RPBE run on a single Cu adatom on Al(111) with Ti in a quarter of its top layer (remark: not checked against measurements; the adatom is metastable, as it's lower once it enters or rearranges the surface; the added element's arrangement is assumed) finished: hopping diffusion barrier in the easiest direction = 0.171 eV